non-crystalline InGaZnO$_4$, H atom (neighbours In at 1.92 Å (which has 5 O), In at 2.25 Å (5 O); nearest O at 2.75 and 2.80 Å) at an O vacancy holding one H (charge -1; as H on metal; the missing O was bonded to 3 In and 1 Ga; nearest metals In at 2.1 Å, In at 2.3 Å, Ga at 2.4 Å, In at 2.6 Å and Ga at 3.7 Å) by DFT (r2SCAN) (remark: such values missed their lab check, which had only other elements; a learned potential made the glass; metals trap two of the electrons, and in HSE06 such forms are almost never as stable as charge +1) → ²H quadrupolar coupling constant (C_Q) 0.028 MHz, η (EFG) 0.57